DFT results

hybrid DFT (HSE06) run on Cu₂BeSiTe₄ [#121], beryllium on the copper site finished: (+1/0) thermodynamic transition level above the valence band edge = 0.79 eV, (+1/0) thermodynamic transition level below the conduction band edge = 0.03 eV
r2SCAN+rVV10 with HSE06 band edges run on wurtzite cadmium telluride [#186], cadmium-site chromium finished: (+1/0) thermodynamic transition level above the valence band edge = 0.34 eV, (+1/0) thermodynamic transition level below the conduction band edge = 1.27 eV, (0/−1) thermodynamic transition level above the valence band edge = 1.27 eV, (0/−1) thermodynamic transition level below the conduction band edge = 0.34 eV [measured: CdTe (F-43m): defect level above the valence band = 1.3 eV (for Cr, single acceptor (0/-))]
r2SCAN with HSE06 band edges run on Ga7AlO12 [P-1], interstitial O (remark: further charges may be stable) finished: (+2/+1) thermodynamic transition level above the valence band edge = 0.67 eV, (+2/+1) thermodynamic transition level below the conduction band edge = 3.71 eV, (+1/0) thermodynamic transition level above the valence band edge = 1.16 eV, (+1/0) thermodynamic transition level below the conduction band edge = 3.22 eV, (0/−2) thermodynamic transition level above the valence band edge = 3.20 eV, (0/−2) thermodynamic transition level below the conduction band edge = 1.18 eV
r2SCAN with HSE06 band edges run on 3C-silicon carbide [#216], silicon-site indium (remark: further charges may be stable) finished: (0/−1) thermodynamic transition level above the valence band edge = 0.59 eV, (0/−1) thermodynamic transition level below the conduction band edge = 1.64 eV